Simulation summary

thermal ALD of CuAl on Al/Cu-terminated η2-CuAl(001) (axes b < c < a) from Cu(hfac)2, then AlI3, then H2, doses: 10 Pa for 2 s then 100 Pa for 10 s then 100 Pa for 10 s, with 5 s purges, hfac: hexafluoroacetylacetonate | a mean-field microkinetic model on optB88-vdW//rev-vdW-DF2 (worse than guessing on published processes) (remark: this model missed its lab check; the precursor already loosens a ligand as it lands; the model has no sink for the precursor's carbon, so any that stays limits growth; saturation is unsure, as dense layers rebuild the surface; no growth of CuAl; that may be false, as this functional puts deposition too far uphill; not yet steady) | net Al GPC at 400 °C 0.00 atoms/nm² | net Cu GPC at 400 °C 0.00 atoms/nm²
NH2/NH-terminated β-Si3N4(0001) with 6.0 NH2 nm⁻² and 6.0 NH nm⁻², N atom (in a molecule with no bond to the surface; bonded to 2 C and W; one of 2 alike) of intact adsorbed W(NtBu)2(NMe2)2, areal coverage of 0.67 per square nanometer | r2SCAN ΔSCF on r2SCAN+rVV10 geometries (remark: not checked against measurements) | N 1s CLS vs. N bonded to 2 C and W in the free W(NtBu)2(NMe2)2 molecule -0.73 eV | initial-state part of the N 1s shift (relative to N bonded to 2 C and W in gaseous W(NtBu)2(NMe2)2) 0.04 eV | final-state (screening) part of the N 1s shift (relative to N bonded to 2 C and W in gaseous W(NtBu)2(NMe2)2) -0.77 eV
gaseous Ga(NEt2), name: (diethylamido)gallium | binary-encounter-Bethe (BEB) theory on G0W0 levels//ωB97X-D3(BJ) (remark: not checked against measurements) | electron energy at the ionization cross section maximum 72 eV
amorphous indium gallium zinc oxide with an atomic ratio of In:Ga:Zn = 2:3:1, In atom (bonded to 4 O and 1 H; to 4 O without the defect; 1.82 Å from the defect) at an O vacancy holding one H (charge -1; as H on metal; the missing O was bonded to 3 In; nearest metals In at 1.8 Å, In at 2.3 Å, In at 2.5 Å, Zn at 2.9 Å and Ga at 3.0 Å) | HSE06 on r2SCAN geometries (remark: such values missed their lab check, which had only other elements; a learned potential made the glass; metals trap two of the electrons, and in HSE06 such forms are almost never as stable as charge +1; the sign means little, as η is near 1) | ¹¹⁵In nuclear quadrupole coupling constant (C_Q) 249 MHz